## Y2Mo2O7 in Fd-3m
r2SCAN, from the optical spectrum results
free-carrier plasma energy: 1.50 eV